Task: estimate the r2SCAN meta-GGA result for Al$_{2}$Ga$_{2}$N$_{3}$P in Cmm2 ((001) biaxial strain, ε = +0.5%).
Answer: distance from P to its farthest first-shell neighbor 2.226 Å and lattice strain perpendicular to the (001) planes -0.552 %

Task: estimate the r2SCAN meta-GGA result for Al$_{5}$InPAs$_{5}$ in Pmm2 (8 GPa).
Answer: distance from P to its farthest first-shell neighbor 2.472 Å and ΔV/V -8.439 %

Q: What does HSE06 hybrid DFT give for In$_{2}$Al$_{2}$PAsSb$_{2}$ in Fmm2 (uniaxially strained by -2% along [100])?
A: The distance from P to its farthest first-shell neighbor is 2.582 Å and the mean lateral strain ε$_{lat}$ is 0.503 %.

Q: What does r2SCAN meta-GGA give for PdRb$_{2}$AsP in P2$_{1}$/m ((001) biaxial strain, ε = -1.2%)?
A: The distance from P to its farthest first-shell neighbor is 2.404 Å and the lattice strain perpendicular to the (001) planes is 1.418 %.

Q: What does r2SCAN meta-GGA give for Nb$_{8}$AsP$_{7}$ in Cmm2 ((010) biaxial strain, ε = +0.8%)?
A: The distance from P to its farthest first-shell neighbor is 2.574 Å and the lattice strain perpendicular to the (010) planes is -0.642 %.

Q: What does HSE06 hybrid DFT give for LiSi$_{2}$P$_{3}$ in Imm2?
A: The distance from P to its farthest first-shell neighbor is 2.456 Å.

Q: What does r2SCAN meta-GGA give for VAg$_{2}$PO$_{6}$ in C2/m (2 GPa)?
A: The distance from P to its farthest first-shell neighbor is 1.543 Å and the ΔV/V is -2.608 %.

Q: What does r2SCAN meta-GGA give for barium platinum phosphide (Ba$_{4}$PtP) in P2/m ((010) biaxial strain, ε = +0.5%)?
A: The distance from P to its farthest first-shell neighbor is 3.176 Å.

Task: estimate the r2SCAN meta-GGA result for Ga$_{3}$InP$_{2}$Sb$_{2}$ in Pm (uniaxially strained by -3% along [100]).
Answer: distance from P to its farthest first-shell neighbor 2.515 Å and mean lateral strain ε$_{lat}$ 0.523 %

Q: What does r2SCAN meta-GGA give for AlBP2 in Pmn21 (+0.8% uniaxial strain along [001])?
A: The distance from P to its farthest first-shell neighbor is 2.085 Å and the mean lateral strain ε$_{lat}$ is -0.102 %.

Q: What does r2SCAN meta-GGA give for Ta2NbAsP2 in Amm2?
A: The distance from P to its farthest first-shell neighbor is 2.547 Å.

Task: estimate the r2SCAN meta-GGA result for silver phosphide (AgP$_{2}$) in P2$_{1}$/c ((100) biaxial strain, ε = -1%).
Answer: distance from P to its farthest first-shell neighbor 2.682 Å and lattice strain perpendicular to the (100) planes 0.702 %